Compound & Case & Functional & Remark & 0 K thermochemical threshold energy [eV] \\
\hline
the gas-phase dissociative electron attachment e⁻ + InMeBr2 → InBr2⁻ + CH3 & - & PBE0-D3(BJ)//ωB97X-D3(BJ) & not checked against measurements & -0.71 \\
gas-phase dissociative ionization e⁻ + AsH(NHMe)2 → As(NHMe)2 + H⁺ + 2 e⁻ & - & r2SCAN-D4//ωB97X-D3(BJ) & not checked against measurements & 16.43 \\
formation of the ScClI⁺/Cl⁻ ion pair in electron collisions with free ScCl$_2$I molecules & - & PBE0-D3(BJ)//ωB97X-D3(BJ) & not checked against measurements & 8.57 \\
the gas-phase dissociative electron attachment e⁻ + BMe2(OH2) → BMe2⁻ + H2O & - & B2GP-PLYP-D3(BJ)//ωB97X-D3(BJ) & not checked against measurements & 0.19 \\
the gas-phase dissociative electron attachment e⁻ + PO(OMe)2 → PO(OMe) + OCH3⁻ & - & ωB97M-V//ωB97X-D3(BJ) & not checked against measurements & 0.25 \\
F atom elimination from S$_2$F$_2$ upon gas-phase electron capture to leave the SSF⁻ anion & parent molecule: disulfur difluoride & B2GP-PLYP-D3(BJ)//ωB97X-D3(BJ) & not checked against measurements & 1.11 \\
dissociative electron ionisation of an isolated CuI$_2$ molecule into CuI⁺, atomic iodine and 2 outgoing electrons & - & CCSD(T)//ωB97X-D3(BJ) & not checked against measurements; includes a large, rough spin-orbit shift & 10.28 \\
gas-phase dissociative ionization e⁻ + Ge2 → Ge⁺ + Ge + 2 e⁻ & parent molecule: digermanium & PBE0-D3(BJ)//ωB97X-D3(BJ) & not checked against measurements; an atom's spin-orbit lowering may be too small & 10.66 \\